Calculated properties

Ba3Sr4O7 [Immm], -3.6% uniaxial strain along [001], other dimensions held
functional: r²SCAN
theoretical smallest direct gap: 2.787 eV

Na2HfF6 [P-62m]
functional: BLYP
ΔHf: -3.48 eV atom⁻¹

PtCuPS2 [Cmc21]
functional: PET-MAD-S 1.6 (machine-learned potential)
ΔHf: -0.55 eV atom⁻¹

Ba3CaTa2O9 [P-3m1]
functional: MACE-MPA-0 (machine-learned potential)
lowest q = 0 optical phonon frequency ν_opt (minus sign if imaginary): 61.81 cm⁻¹